Calculated properties

substitutional N on an O site near the amorphous Al2O3/amorphous InGaZn4O7 interface, 0.0 Å deep in the a-Al2O3 layer measured from interface 1, bonded to 2 Al and 2 Zn by HSE06 (remark: one site in one model; not converged with the cell's size; this method missed its lab check) -> Hubbard U of the defect level, U_eff, with q = 0 as the middle charge state -0.43 eV
N on O's site near the interface of Al2O3 on Al0.25Ga0.75N(0001), 2.9 Å into the amorphous Al2O3 from interface 2, the N face, (000-1), of Al0.25Ga0.75N against Al2O3, at a site bonded to 3 Al by HISS (remark: one site in one model; its depth differs with its charge; the same calculation in HSE06 missed its lab check) -> Hubbard U of the defect level, U_eff, with q = 0 as the middle charge state 1.95 eV
C substituting for Si close to the interface of SiO2 with the polar 4H-SiC surfaces, amorphous SiO2 on 4H-SiC(000-1) (C face), interface no. 2, 1.3 Å from the interface into the SiO2, site with 4 O nearest neighbours by r2SCAN (remark: one site in one model; the same calculation in HSE06 missed its lab check) -> Hubbard U of the defect level, U_eff, with q = +1 as the middle charge state 0.40 eV
a Ga vacancy near the interface of HfO2 on GaN(0001), 4.2 Å into the GaN from interface 2, the N face, (000-1), of GaN against HfO2, at a site bonded to 4 N by TASK (remark: one site in one model; the same calculation in HSE06 missed its lab check) -> Hubbard U of the defect level, U_eff, with q = -1 as the middle charge state 0.28 eV, Hubbard U of the defect level, U_eff, with q = -2 as the middle charge state 0.41 eV
missing Si atom close to the SiO2/Si(111) heterointerface, Δz = 0.9 Å into Si from interface 1, bonded to 1 O, 3 Si by HISS (remark: one site in one model; includes a wider rearrangement of the stack; the carrier is trapped on other atoms nearby; its rebonding leaves an atom further out short of a bond; a broken-symmetry spin state; the same calculation in HSE06 missed its lab check) -> Hubbard U of the defect level, U_eff, with q = -1 as the middle charge state 0.76 eV
interstitial H near the interface of amorphous La2O3 on amorphous HfO2, 1.2 Å into the amorphous La2O3 from interface 1, bonded to 1 O at charge +1, bonded to 3 La at charge -1 by TASK (remark: one site in one model; includes a wider rearrangement of the stack; the H stays a proton, with its electrons on the stack's own atoms; not converged with the cell's size; the same calculation in HSE06 missed its lab check) -> Hubbard U of the defect level, U_eff, with q = 0 as the middle charge state -2.68 eV
interstitial O atom in the vicinity of the a-Al2O3/a-InGa3Zn2O8 interface, depth 0.8 Å in amorphous InGa3Zn2O8 measured from interface 1, bonds to 1 O and 1 Zn in the +1 charge state and to 1 Al, 1 Ga and 1 Zn in the -2 state by HISS (remark: one site in one model; includes a wider rearrangement of the stack; the defect moves or rebonds away from this site; its depth differs with its charge; the same calculation in HSE06 missed its lab check) -> Hubbard U of the defect level, U_eff, with q = 0 as the middle charge state 0.82 eV
interstitial O atom in the vicinity of the a-HfO2/a-Al2O3 interface, depth of 5.1 Å in amorphous Al2O3 from interface 2, 2 O neighbor(s) in charge state +2, 3 Al neighbor(s) in charge state -2 by HISS (remark: one site in one model; includes a wider rearrangement of the stack; the defect moves or rebonds away from this site; not converged with the cell's size; the same calculation in HSE06 missed its lab check) -> Hubbard U of the defect level, U_eff, with q = -1 as the middle charge state -1.75 eV
interstitial H near the interface of amorphous Al2O3 on SnO(001), 0.0 Å into SnO off interface 1, relaxed to 1 O bond(s) at charge +1 and to 1 Sn bond(s) at charge -1 by HSE06+D3(BJ) (remark: one site in one model; includes a wider rearrangement of the stack; the H stays a proton, with its electrons on the stack's own atoms; this method missed its lab check) -> Hubbard U of the defect level, U_eff, with q = 0 as the middle charge state -0.50 eV
H_i near the SiO2/GaN(1-100) interface, depth of 2.9 Å in amorphous SiO2 from interface 2, 1 O neighbor(s) in charge state +1, 2 Ga neighbor(s) in charge state -1 by HISS (remark: one site in one model; its depth differs with its charge; the same calculation in HSE06 missed its lab check) -> Hubbard U of the defect level, U_eff, with q = 0 as the middle charge state -2.39 eV
interstitial oxygen in amorphous InGaZnO4, where the defect of charge 0 is a peroxide species, first O coordinated to Ga at 1.88 Å and Zn at 2.07 Å, second to Zn at 2.00 and 2.22 Å by HISS (remark: a learned potential made the glass; not checked against measurements, and a related check on crystals missed; a single hole may be bound too weakly; one site in one model; includes a lasting rearrangement of the glass; a lower form of another sort isn't counted) -> effective correlation energy U_eff -0.80 eV
interstitial H near the interface of Si2N2O on Si(001), 5.6 Å into the Si from interface 1, bonded to 2 Si at charge +1, bonded to 1 Si at charge -1 by r2SCAN (remark: one site in one model; its depth differs with its charge; the same calculation in HSE06 missed its lab check) -> Hubbard U of the defect level, U_eff, with q = 0 as the middle charge state -0.12 eV